formula, symmetry, system, functional, remark, substitution energy E_sub [eV]
CaCuP, "P6₃/mmc, #194", "Hg(Cu) defect, 1 in 8", r2SCAN+SOC, doubtful: it includes the strain energy of another functional's geometry, 1.46
Mg₃Zn₂O₅, "R3̄m, #166", "Ga(Zn) defect, 1 in 8", GGA-PBE, doubtful: it includes the strain energy of another functional's geometry, 0.86
ScGaAl₂N₄, "Pm, #6", "Zn(Ga) defect, 1 in 4", PET-OMat-S (machine-learned potential), -, 1.89
TlBi2, P6/mmm, "Ge substituting for Tl, 1 in 12", SevenNet-l3i5 (machine-learned potential), -, 0.68
NiAg, "R3̄m, #166", "In(Ag) defect, 1 in 16", GGA-PBE, -, -0.72
Mo2STe3, P3m1, "Sb substituting for Te (site 2 of 3), 1 in 12", rev-vdW-DF2, -, 1.06
Mg2Ag, I4/mmm, "Sn substituting for Mg, 1 in 18", GGA-PBE, doubtful: it includes the strain energy of another functional's geometry, 0.34
Ba₄Ti₂PtO₁₀, "Cmce, #64", "Nb(Ti) defect, 1 in 4", r²SCAN, doubtful: it includes the strain energy of another functional's geometry, 1.71